* Ga dangling bond with two As and one O back-bond near the Al₂O₃/cation-terminated In₀.₅Ga₀.₅As(001) interface, 0.5 Å into the In0.5Ga0.5As from interface 1, the upper cation-terminated (001) face of In0.5Ga0.5As against Al2O3, total charge 0, reaction: among the atoms of Ga• + NH3, a step that breaks N-H and forms Ga-H and Al-O: r2SCAN+rVV10 (remark: one path at one site in one model; not checked against measurements) initial-state energy relative to the isolated neutral dangling bond and gas-phase NH₃ -0.78 eV